First-principles data

The reaction RuCp2 → C10H9Ru* + H* (by C-H scission; RuCp2 = bis(cyclopentadienyl)ruthenium) on clean tungsten (110) surface (1.13 nm² slab cell, gas phase at 10 Pa) was studied in transition-state theory on r²SCAN+rVV10 (remark: this method missed its lab check on sticking probabilities; crowded by its periodic images; the adsorbed molecule has a nearly broken bond; with estimated vibrations), where its lg(r_net / s⁻¹) per site, competing pathways excluded, T = 150 °C equals 4.2, its lg(r_net / s⁻¹) per site, competing pathways excluded, T = 250 °C equals 4.2, its lg(r_net / s⁻¹) per site, competing pathways excluded, T = 350 °C equals 4.1 and its lg(r_net / s⁻¹) per site, competing pathways excluded, T = 450 °C equals 4.1.
Within r²SCAN+rVV10, CHF₃ adsorbed on an amorphous Al₂O₃ surface carrying 7.2 F per nm² (molecular adsorption, coverage 0.90 nm⁻²) (remark: one small patch, and a learned potential made the glass; the surface is metastable, as it has a lower form) is found to have a d_min(F_ads-Al_surf) of 2.02 Å, a largest change in C-F bond length on adsorption of 0.108 Å and a largest change in C-H bond length on adsorption of 0.001 Å.
SiCl4 adsorbed on amorphous Si3N4 with 4.3 NH2 and 4.3 NH per nm² (1.16 nm² cell, gas at 10 Pa) was studied in transition-state theory on optB88-vdW//r²SCAN+rVV10 (remark: not checked against measurements; includes a surface proton's move; one patch of a glass that a learned potential made; the slab has a lower form), where its log10(equilibrium coverage) of the molecularly adsorbed species at 250 °C, as a fraction of sites and with reactions neglected equals -2.8.
Within RPBE//rev-vdW-DF2, CH₃N(CH₂)NH₂* dissociation into CH₃NCH₂* and NH₂* on Mo(110) is found to have an energy barrier for the surface reaction from the adsorbed initial state of 0.33 eV.